Simulation summary

In2Se3 (diindium triselenide) (space group R3m), (0001) slab by DFT-r2SCAN (remark: may be polar) → surface energy 0.09 J/m2
Co2P (dicobalt phosphide) (space group P-6), (21-1) slab by DFT-r2SCAN → surface energy 1.73 J/m2
Ti-In compound Ti5In3 (space group P63/mcm), (0001) slab by DFT-r2SCAN → surface energy 1.40 J/m2
Hf7ZrO16 (hafnium zirconium oxide) (space group P-1), (1-31) slab by DFT-r2SCAN → surface energy 1.45 J/m2
LiZnPSe4(100) slab (space group I-4) by r2SCAN+rVV10 → surface energy 0.40 J/m2
InGeP(101) slab (space group Pmn21) by r2SCAN+rVV10 → surface energy 1.06 J/m2
Zn12GaAl3Sb8Te10 (space group P21212), (001) surface by r2SCAN+rVV10 → surface energy 0.49 J/m2
CdS (space group P63/mmc), (10-12) surface by r2SCAN+D4 → surface energy 0.48 J/m2